Q: What does DFT (LDA) give for SrRuO<sub>3</sub> (monostrontium ruthenate) (Imma)?
A: The density of states within about 0.2 eV of the Fermi level is 0.727 states/eV per atom, the spin polarisation near the Fermi level is -9.87 % and the largest spin moment on one atom is 1.009 μB.
Experimentally, SrRuO3 (perovskite, Pnma) has an ordered moment of 1.4 μB (for Ru, neutron diffraction).

Task: estimate the DFT-PBE result for Li<sub>3</sub>FeN<sub>2</sub> (lithium nitridoferrate(III)) (Ibam) (+1.8% shear deformation between [001] and [100]).
Answer: density of states within about 0.4 eV of the Fermi level 0.355 states/eV per atom, spin polarisation near the Fermi level -40.41 %, largest spin moment on one atom 0.804 μB, energy relative to the unstrained cell 0.479 meV/atom and shear stress 0.965 GPa